Simulation summary

According to HSE06 ΔSCF on r²SCAN+rVV10 geometries, a surface Ge atom (bonded to 3 Ge, and to C of the adsorbate; 0.4 Å below the adsorbate-free surface's top heavy atom; one of 2 alike) beside intact adsorbed benzene on adsorbate-free Ge(100) with buckled Ge-Ge dimers in a p(2×2) arrangement (at a coverage of 0.78/nm²) (remark: a 3p hole stands in for the 3d one) has a Ge 3d5/2 binding energy (referenced to the vacuum level of the adsorbate-free surface, calibrated to one measured line) of 33.73 eV and a Ge 3d5/2 core-level shift with respect to the substrate line of -0.09 eV. According to HSE06 ΔSCF on r²SCAN+rVV10 geometries, a surface Ge atom (bonded to H and 2 Ge, and to C of the adsorbate; 0.1 Å above the adsorbate-free surface's top heavy atom) beside reacted C2H2 (inserted into a surface Ge-Si bond) on Si0.5Ge0.5(100)-(2×1), with one H on each dimer atom (coverage 0.82 per nm²) (remark: one random arrangement of the alloy; a 3p hole stands in for the 3d one; other products may be lower) has a Ge 3d5/2 binding energy (referenced to the vacuum level of the adsorbate-free surface, calibrated to one measured line) of 34.09 eV and a Ge 3d5/2 core-level shift with respect to the substrate line of 0.40 eV.